{"compound": "intermetallic ScMg2In", "space_group": "P4/mmm, tetragonal", "method": "DFT (r2SCAN)", "modulus of elasticity in shear [GPa]": 29.0, "Young's modulus E [GPa]": 74.2, "Poisson's ratio (μ)": 0.28, "theoretical density [g/cc]": 3.94, "K [GPa]": 56.1, "universal anisotropy": 5.4}
{"compound": "silver cobalt selenide (AgCo2Se4)", "space_group": "Fd-3m, cubic", "method": "DFT (r2SCAN)", "mean atoms-in-molecules (AIM) charge on Ag [e]": 0.31, "mean atoms-in-molecules (AIM) charge on Co [e]": 0.58, "mean atoms-in-molecules (AIM) charge on Se [e]": -0.37}